DFT results

compound	symmetry	functional	formation energy [eV/atom]
Ba11CdTe4O24	I41/a	r2SCAN+rVV10	-2.5